Computed values

With PBE0-D3(BJ), we obtain for gaseous PCl2(NMe2) a closest P-Cl separation between the central atom and its ligands of 2.067 Å, a max. P-Cl bond length (central atom to ligand) of 2.101 Å, a central-atom-to-ligand P-N distance of 1.656 Å, an IAO atomic charge at the P centre of 0.80 e and an atoms-in-molecules (AIM) charge of the central P atom of 1.80 e.

With ωB97X-D3(BJ), we obtain for gaseous PCl2(NHtBu)⁺ (doublet, cation of: (tert-butylamino)dichlorophosphine) (remark: the ion is at best metastable) a smallest phosphorus–chlorine internuclear separation (central atom to ligand) of 1.966 Å, a longest P–Cl distance from the central atom to a ligand of 1.976 Å, a distance between the phosphorus and nitrogen atoms of 1.613 Å, an angle Cl-P-Cl of 109 degrees, a smallest ∠(Cl–P–N) of 107 degrees and a widest Cl–P–N angle of 113 degrees.

With ωB97X-D3(BJ), we obtain for gaseous PCl2(NHMe) (name: dichloro(methylamino)phosphine) a smallest phosphorus–chlorine internuclear separation (central atom to ligand) of 2.062 Å, a longest P–Cl distance from the central atom to a ligand of 2.080 Å, a distance between the phosphorus and nitrogen atoms of 1.654 Å, an angle Cl-P-Cl of 97 degrees, a smallest ∠(Cl–P–N) of 101 degrees and a widest Cl–P–N angle of 103 degrees.